Calculated properties

With r²SCAN, we obtain for the (111) surface of Ru2FeSn in Fm-3m (ending in half a plane of Fe over Ru) a surface energy per unit area of 2.48 J/m2.
With r²SCAN, we obtain for the (110) surface of Sm5Ir2 in C2/c (ending in Sm over Ir) a surface energy per unit area of 1.11 J/m2.
With HSE, we obtain for Sn vacancy in ZrSnS3 in Pnma a (0/2-) charge transition level above the VBM of 0.63 eV and a (0/2-) charge transition level below the CBM of 0.90 eV.
Calculations on a vacant oxygen site in GaO in P4$_{1}$2$_{1}$2 with r²SCAN with HSE06 band edges yield a (2+/0) charge transition level above the VBM of 1.42 eV, a (2+/0) charge transition level below the CBM of 3.45 eV, a (0/-) charge transition level above the VBM of 3.77 eV, a (0/-) charge transition level below the CBM of 1.10 eV, a (-/2-) charge transition level above the VBM of 4.13 eV and a (-/2-) charge transition level below the CBM of 0.73 eV.
Calculations on tin-site aluminum in MgIn$_{2}$SnAs$_{4}$ in I$\bar{4}$2m with r²SCAN+rVV10 with HSE06 band edges yield a (0/-) charge transition level above the VBM of 0.03 eV and a (0/-) charge transition level below the CBM of 0.89 eV.
Calculations on interstitial H in α-GeTe in R3m with r²SCAN+rVV10 with HSE06 band edges yield a ZPL energy for electron capture by the 0 charge state of 0.49 eV, a relaxation energy E$_{rel}$ (electron capture, initial charge 0) of 0.18 eV, a mean energy of the phonons coupled to electron capture by a center of charge 0 of 49 meV, a classical barrier for nonradiative electron capture in the 0 charge state of 0.14 eV, a photoluminescence peak energy for radiative recombination of a conduction-band electron with the defect in charge state 0 of 0.31 eV and a spectral width of the emission at T = 300 K (e⁻ capture, initial q = 0) of 0.25 eV.
With r²SCAN, we obtain for Ca$_{2}$Ir$_{2}$Ge (11$\bar{1}$) in C2/c (outermost layer Ca, subsurface Ge) a work function φ of 3.01 eV.
With r²SCAN, we obtain for a neutral vacant scandium site in ScPdGa in Pnma (Sc-rich regime) a formation energy of 3.02 eV.
With r²SCAN, we obtain for ordered In$_{0.25}$Al$_{0.75}$N (001) in Cm (outermost layer In, subsurface N, from the bulk band edges) an EA of 1.93 eV.
With r²SCAN, we obtain for the (100) surface of Sr7Ru4O19 in C2/m (ending in 2 O over SrO) a tensile surface stress τ averaged over in-plane directions of 0.0 N/m.
Calculations on Cu3Au-type Pt$_{3}$In (110) (outermost layer PtIn, subsurface 2 Pt and, on the other side, outermost layer 2 Pt, subsurface PtIn) with r²SCAN yield a surface energy γ̄ (mean of top and bottom surfaces) of 1.72 J/m2 and a mean surface stress (f$_{xx}$ + f$_{yy}$)/2 (tension positive) of 1.1 N/m.
Calculations on Cd on Ag's site in Ag2SO3 in P21/c (site 4e at 0.37 0.11 0.56) with r²SCAN with HSE06 band edges yield an emission linewidth at 300 K for hole capture by the 0 charge state of 0.49 eV.
With r²SCAN with HSE06 band edges, we obtain for Pb on Bi's site in BiPO4 in P21/m a no. of unpaired e⁻ (charge +1) of 0.00, a no. of unpaired e⁻ (charge 0) of 1 and a no. of unpaired e⁻ (charge -1) of 0.00.
Calculations on ordered InAs$_{0.75}$P$_{0.25}$ (001) in Pmm2 (outermost layer half a plane of In, subsurface 2 As, from the bulk band edges) with HSE yield an EA of 4.22 eV.
With r²SCAN, we obtain for Ti$_{4}$AlC$_{3}$ (10$\bar{1}$1) in P6$_{3}$/mmc (outermost layer Ti, subsurface C (out of TiC), Al, Ti, Ti, Ti, C, C, TiC, Ti, Al, C and Ti) a work function φ of 3.45 eV.
Calculations on Rb$_{4}$Mg$_{3}$H$_{10}$ (010) in Cmce (outermost layer RbH, subsurface Mg) with r²SCAN yield a perpendicular relaxation of the outermost rubidium atoms away from the slab's central plane of -0.08 Å and a perpendicular relaxation of the outermost hydrogen atoms away from the slab's central plane of 0.00 Å.